Calculated properties

r2SCAN+D3(BJ) gives Va_N[0] (site 5 of 8) in Y3In3Ga2N8 [No. 6] (32-atom cell, μi = μi(pure element)) a ΔEf of 2.14 eV. r2SCAN+SOC gives Va_Cu[0] in Ba2CuO2F2 [No. 139] (35-atom cell, μi = μi(pure element)) (remark: doubtful: it includes the strain energy of another functional's geometry) a ΔEf of 1.25 eV. DFT (PBEsol) gives a neutral Li vacancy in CsLiSeO4 [F-43m] (56-atom cell, from the pure elements) a ΔEf of 5.16 eV. LAK gives Va_Sb[0] in a sheet of SbTeCl (36-atom cell, μi = μi(pure element)) (remark: doubtful: it includes the strain energy of another functional's geometry) a ΔEf of 1.23 eV. DFT (PBEsol) predicts that Al_N[0] (site 1 of 3) in GaAlBN3 [No. 9] (36-atom cell, μi = μi(pure element)) has a ΔEf of 8.69 eV. r2SCAN meta-GGA gives K_Ac[0] in KAcCl4 [No. 123] (24-atom cell, μi = μi(pure element)) a ΔEf of 8.87 eV. r2SCAN meta-GGA predicts that H_i[0] in Ag8Ga [No. 139] (27-atom supercell, Ga-rich conditions) has a ΔEf of 0.75 eV. r2SCAN meta-GGA predicts that Va_Hf[0] (site 1 of 3) in ScHf5N6 [No. 12] (36-atom cell, μi = μi(pure element)) (remark: doubtful) has a ΔEf of 1.48 eV.